Simulation summary

With ωB97M-V//ωB97X-D3(BJ), we obtain for gaseous Nb(OEt)3⁻ (doublet, anion of: triethoxoniobium) (remark: the ion is at best metastable) a relative electronic energy of the quartet state (doublet = 0) of 0.18 eV.